Computed values

| Compound | System | Theory | Remark | Result |
|---|---|---|---|---|
| H2O2-induced oxidation in water of the Si–Ge linkage in a SiH2(GeH3)–GeH3 cluster representing SiGe | 1 further explicit water, etchant at 1 mol/L, one-step oxidation | PBE0-D3(BJ)/SMD//B3LYP-D4 | this method missed its lab check | G(reactant complex) − G(separated reactants) at 25 °C 25.8 kJ/mol; Gibbs energy at 25 °C of the activated complex (forming Si···O and Ge···O, breaking Si···Ge and O···O) minus that of the isolated reactants 142.2 kJ/mol; product-complex free energy at 25 °C, referenced to the free reactants -379.5 kJ/mol |
| TaO(OH)2-NHTaO(OH)2 + H3O⁺ acid hydrolysis reaction (aq, Ta–N cleavage, cluster model of oxidized Ta nitride surface) | 3 further explicit waters, etchant at 1 mol/L, hydrolysis | LC-ωPBE-D3(BJ)/SMD//B3LYP-D4 | this method missed its lab check; includes the metal's uptake of water; the metal may hold too few waters; forms with a further bridge, which can be much lower, were left out | G(reactant complex) − G(separated reactants) at 25 °C -140.4 kJ/mol; Gibbs energy of activation Δ‡G from separated reactants (tantalum–nitrogen bond cleavage, T = 25 °C) -85.1 kJ/mol; product-complex free energy at 25 °C, referenced to the free reactants -181.5 kJ/mol |
| aqueous cleavage of the Hf-O bond of Hf(OH)3-OY(OH)2(H2O) (a cluster model of doped or mixed HfO2) by acid hydrolysis with H3O⁺ | 3 further explicit waters, etchant at 1 mol/L, hydrolysis | r2SCAN-D4/SMD//B3LYP-D4 | this method missed its lab check; includes the metal's uptake of water; the metal may hold too few waters; forms with a further bridge, which can be much lower, were left out | G(reactant complex) − G(separated reactants) at 25 °C -142.7 kJ/mol |
| the aqueous oxidation of the Ge-Si bond of GeH(OH)2-SiH3 (a cluster model of SiGe) by H2O2 with HCl | 3 further explicit waters, etchant at 1 mol/L, its parts already together, multistep oxidation | PBE0-D3(BJ)/SMD//B3LYP-D4 | this method missed its lab check | G(reactant complex) − G(separated reactants) at 25 °C 4.2 kJ/mol; IM1 Gibbs energy minus the sum of the isolated reactant Gibbs energies (bond unbroken, T = 25 °C) 52.3 kJ/mol; relative Gibbs free energy of intermediate 2 at 25 °C (bond broken and not replaced, separated reactants = 0) 42.9 kJ/mol; ΔG(separated reactants → TS3) at 25 °C with 3 H transfers in TS3 46.3 kJ/mol; ΔG(INT3) vs. separated reactants, bond cleaved with no group replacing it, T = 25 °C 9.7 kJ/mol; Gibbs energy of the fourth transition state relative to the separated reactants (Ge-O forms, O-O breaks and 2 H transfers, 25 °C) 54.8 kJ/mol |
| Si-C bond cleavage of the SiF3-CH2F cluster by the OH⁻ anion in aqueous solution (pristine or plasma-exposed low-k film model) | 3 further explicit waters, etchant at 1 mol/L, associative path | LC-ωPBE-D3(BJ)/SMD//B3LYP-D4 | this method missed its lab check | G(reactant complex) − G(separated reactants) at 25 °C 31.7 kJ/mol; ΔG(separated reactants → intermediate adduct) at 25 °C -78.1 kJ/mol; ΔG(TS2) relative to separated reactants at 25 °C, Si–O forms, Si–C breaks and H transfers 59.1 kJ/mol; product-complex free energy at 25 °C, referenced to the free reactants -177.6 kJ/mol |
| the aqueous cleavage of the Zn-S bond of Zn(OH)(H2O)2-SH (a cluster model of ZnS) by water | 3 further explicit waters, in pure water, hydrolysis | ωB97M-V/SMD//B3LYP-D4 | this method missed its lab check; includes the metal's uptake of water; the metal may hold too few waters | G(reactant complex) − G(separated reactants) at 25 °C -7.1 kJ/mol; Gibbs energy of activation Δ‡G at 25 °C referenced to the separated reactants (Zn–O bond making, Zn–S bond breaking) 55.5 kJ/mol; product-complex free energy at 25 °C, referenced to the free reactants 47.6 kJ/mol |
| hydrolysis of the Si–H bond of the silicon cluster model SiH(SiH3)F-H in water | 3 further explicit waters, in pure water, associative path | DLPNO-CCSD(T)/CBS//B3LYP-D4 plus ωB97M-V/SMD solvation | this method missed its lab check | G(reactant complex) − G(separated reactants) at 25 °C 22.3 kJ/mol; ΔG(separated reactants → intermediate adduct) at 25 °C 81.8 kJ/mol; ΔG_TS2 (Si-H breaking + H transfer, T = 25 °C, relative to the free reactants) 84.2 kJ/mol; product-complex free energy at 25 °C, referenced to the free reactants -66.6 kJ/mol |
| aqueous In(NH2)2(NH3)-NHIn(NH2)2(NH3) + HF2⁻ reaction (In–N cleavage, InN cluster model) | 3 further explicit waters, etchant at 1 mol/L, a path on which the metal first binds the new group | PBE0-D3(BJ)/SMD//B3LYP-D4 | this method missed its lab check; includes the metal's uptake of water; the metal may hold too few waters; forms with a further bridge, which can be much lower, were left out | G(reactant complex) − G(separated reactants) at 25 °C -166.9 kJ/mol; first transition-state free energy referenced to the reactants at infinite separation (indium–fluorine bond formation, 25 °C) -143.8 kJ/mol; relative Gibbs energy ΔG of the intermediate (bond uncleaved, incoming non-water group bound to the metal, 25 °C, separated reactants as zero) -163.7 kJ/mol; ΔG of TS2 vs. separated reactants (In–N cleavage, 25 °C) -114.6 kJ/mol; product-complex free energy at 25 °C, referenced to the free reactants -148.1 kJ/mol |
| Al–O bond rupture upon OH⁻ attack on the Al-silicate model compound Al(OH)2(H2O)-OSi(OH)3 in aqueous media | 3 further explicit waters, etchant at 1 mol/L, hydrolysis | DLPNO-CCSD(T)/CBS//B3LYP-D4 plus ωB97M-V/SMD solvation | this method missed its lab check; includes the metal's uptake of water; the metal may hold too few waters; forms with a further bridge, which can be much lower, were left out | G(reactant complex) − G(separated reactants) at 25 °C -71.0 kJ/mol; Gibbs energy of activation Δ‡G from separated reactants (aluminum–oxygen bond cleavage, T = 25 °C) -17.0 kJ/mol; product-complex free energy at 25 °C, referenced to the free reactants -54.7 kJ/mol |
| aqueous Si(OH)F2-OSiH3 + OH⁻ reaction (Si–O cleavage, SiO2 cluster model) | no further explicit waters, etchant at 1 mol/L, associative path | ωB97M-V/SMD//B3LYP-D4 | this method missed its lab check; with so few waters the separated reactants lie too high, so the etchant seems too reactive | G(reactant complex) − G(separated reactants) at 25 °C -84.3 kJ/mol; free energy of TS1 (Si–O formation with H transfer) relative to the isolated reactants at 25 °C -14.0 kJ/mol; ΔG(separated reactants → intermediate adduct) at 25 °C -112.6 kJ/mol; ΔG of TS2 vs. separated reactants (Si–O cleavage, 25 °C) -43.3 kJ/mol; product-complex free energy at 25 °C, referenced to the free reactants -74.6 kJ/mol |
| Si-Si bond-breaking attack of HF2⁻(aq) on the SiH(SiH3)2-SiH3 cluster model of silicon | no further explicit waters, etchant at 1 mol/L, direct path with no adduct | LC-ωPBE-D3(BJ)/SMD//B3LYP-D4 | this method missed its lab check; with so few waters the separated reactants lie too high, so the etchant seems too reactive | G(reactant complex) − G(separated reactants) at 25 °C 30.9 kJ/mol; free energy of TS1 (forming Si-F, breaking Si-Si) relative to isolated reactants at 25 °C 105.4 kJ/mol; Gibbs free energy change from the separated reactants to the bond-cleaved intermediate bearing a new group on the central atom at 25 °C 98.7 kJ/mol; Gibbs energy ΔG of transition state 2 (transfer of hydrogen) relative to the infinitely separated reactants at 25 °C 98.2 kJ/mol; product-complex free energy at 25 °C, referenced to the free reactants -42.4 kJ/mol |
| wet-etch step in which HF, together with HCl, breaks the Si-O bond of Si(OH)2F-OH in water | 3 further explicit waters, etchant at 1 mol/L, its parts already together, associative path | r2SCAN-D4/SMD//B3LYP-D4 | this method missed its lab check | G(reactant complex) − G(separated reactants) at 25 °C 11.1 kJ/mol; free energy of TS1 (Si–F formation with H transfer) relative to the isolated reactants at 25 °C 40.6 kJ/mol; relative free energy ΔG of the adduct IM1 at 25 °C (separated reactants taken as zero) 19.6 kJ/mol; relative free energy at 25 °C of the adduct formed as the second intermediate, with the sum of the isolated reactants set to zero 10.8 kJ/mol; Gibbs energy ΔG of the Si–O bond-breaking transition state TS3 at 25 °C referenced to infinitely separated reactants 15.8 kJ/mol; product-complex free energy at 25 °C, referenced to the free reactants -10.4 kJ/mol |